Computed values

LaPdGa6 in P4/mmm / r2SCAN, from the Fermi surface / mean plasma frequency 4.73 eV
Fe4Si in I4/m, NM calculation / r2SCAN / elastic shear modulus 110 GPa / Young's modulus 294 GPa
Zr2S in Pnnm, (010) surface / r2SCAN / electron work function 3.53 eV
ordered HgSn0.5Si0.5P2 in I-4, temperature: 300, mass of: Hg, mass: 24.3 / Boltzmann equation in r2SCAN, with Hg's mass set to 24.3 / relative coherence contribution to the lattice thermal conductivity at 300 K (BTE, r2SCAN, one element's mass changed) 2.39 % / 4-phonon to total scattering rate ratio τ_4ph⁻¹/τ_tot⁻¹ for heat-carrying modes with one element's mass rescaled (phonon BTE, r2SCAN, 300 K) 14.2 % / κ-weighted median phonon MFP at 300 K with mass substitution on one element (Boltzmann transport, r2SCAN meta-GGA) 135.0 nm / BTE-calculated LTC along the a axis at 300 K using r2SCAN with one element assigned a different mass 7.23 W/(m K) / b-axis lattice thermal conductivity at 300 K (BTE, r2SCAN) with the atomic mass of one element changed 7.23 W/(m K) / r²SCAN Boltzmann transport lattice thermal conductivity κ_lat along c at 300 K with an artificial mass for one element 6.80 W/(m K)
HfTa2C3 in P-3m1, spin-orbit: if heavy / the Boltzmann equation for a metal (r2SCAN, scaled by Ziman's formula, with PBEsol's spin-orbit correction) / r2SCAN Ziman electron-phonon resistivity at 77 K, SOC-corrected where applicable 3.04 μΩ cm
PdPtSi2 in P2_1/m / Eliashberg theory (on r2SCAN's linear response, with PBEsol's spin-orbit correction) / λ⟨ω²⟩ (r2SCAN, with any SOC correction) 164 meV² / r2SCAN logarithmically averaged phonon energy ħω_log, with the spin-orbit coupling correction if any 15.3 meV
Hf4ZrC4 in I4/m / r2SCAN / ρ 11.21 g/cm^3 / energy relative to competing phases 28 meV atom⁻¹ / cohesive energy 7.87 eV atom⁻¹ / D(E_F) 0.21 per eV per atom
Ti4O5 in I4/m / r2SCAN / average volume per atom 10.0 Å³/atom